First-principles data

Task: estimate the rev-vdW-DF2 result for TaW3Se8 (Pmm2) (-0.8% biaxial strain in the (010) plane).
Answer: calculated band gap 0.00 eV

Task: estimate the HSE result for Na₂SiSe₃ (Cmc2₁, orthorhombic).
Answer: calculated band gap 3.18 eV

Task: estimate the r²SCAN result for PtB (Cmcm) (on the lattice of NiB).
Answer: calculated band gap 0.00 eV

Task: estimate the HSE result for TiSnPtSe₆ (Cm, monoclinic) (on the lattice of TiSnPtS6).
Answer: calculated band gap 0.84 eV

Q: What does HSEsol give for MgAlBr6 (Fm-3m)?
A: The calculated band gap is 0.00 eV.

Q: What does HSE give for ZrGeSi₂O₈ (Pm, monoclinic)?
A: The calculated band gap is 3.20 eV.

Q: What does r2SCAN0 give for FeC₄O₄ (Ibam, orthorhombic) (+1% uniaxial strain along [100])?
A: The calculated band gap is 4.20 eV.

Task: estimate the HSE result for MnBiO4 (I41/amd) (spins parallel).
Answer: calculated band gap 0.48 eV

Q: What does GGA-PBEsol give for Ca₆SnSiNF (F-43m, cubic) (remark: doubtful: the gap is so narrow that the bands may be crossed or inverted)?
A: The calculated band gap is 0.07 eV.

Q: What does HSE give for HfZrSi₂As₂ (P4mm, tetragonal)?
A: The calculated band gap is 0.00 eV.

Q: What does HSE give for molybdenum diselenide (MoSe₂) (C2/m, monoclinic) (at 0.5 GPa)?
A: The calculated band gap is 0.00 eV.
Experiment gives MoSe2 (2H, P63/mmc) at ambient pressure a band gap of 1.1 eV (indirect).

Task: estimate the HSE result for NiRhF6 (P312).
Answer: calculated band gap 1.90 eV

Q: What does PBE0 give for Sr₃Sb₂O₈ (R-3m, rhombohedral)?
A: The calculated band gap is 5.18 eV.

Task: estimate the PBEsol+D3 result for Ag2ZnSiS4 (Pc) (at 6 GPa).
Answer: calculated band gap 2.10 eV
In experiments on Ag2ZnSiS4 (monoclinic, Pc) at ambient pressure, the band gap is 3.28 eV (direct).

Task: estimate the HSE result for Zr₂TiCo₃Cu₆ (Fmmm, orthorhombic) (-0.8% biaxial strain in the (001) plane).
Answer: calculated band gap 0.00 eV

Q: What does OFR2 give for Pd5Zn3 (Cmmm) (+3% biaxial strain in the (010) plane, other dimensions held)?
A: The calculated band gap is 0.00 eV.

Task: estimate the DFT-LDA result for Ca₂Al₂S₅ (P-3m1, trigonal) (on the lattice of Ca2Al2Se5).
Answer: calculated band gap 1.14 eV

Task: estimate the mBEEF result for Zr3IrCoNiAl3 (P-62c).
Answer: calculated band gap 0.00 eV

Task: estimate the HSE result for Sr3Ga2O6 (R-3c).
Answer: calculated band gap 4.05 eV

Task: estimate the GW (G0W0@r2SCAN) result for B-tantalum pentoxide (C2/c, monoclinic).
Answer: calculated band gap 4.71 eV
Experiment gives Ta2O5 (phase not stated) a band gap of 4.2 eV (300 K).

Q: What does HSE06+D3 give for orthorhombic silicon disulfide (Ibam, orthorhombic) (-3% biaxial strain in the (010) plane)?
A: The calculated band gap is 3.93 eV.

Q: What does HSE06+D3(BJ) give for VB₂F₈ (C2/m, monoclinic) (remark: doubtful: the cells may be in different spin or electronic states, so their differences needn't come from the stated change)?
A: The calculated band gap is 5.10 eV.

Q: What does HSE give for BaSr₃Zr₄O₁₂ (Amm2, orthorhombic)?
A: The calculated band gap is 4.96 eV.

Q: What does HSE06+D3 give for C₁₃H₁₀N₄O₅ (C2, monoclinic) (-3% biaxial strain in the (010) plane)?
A: The calculated band gap is 2.90 eV.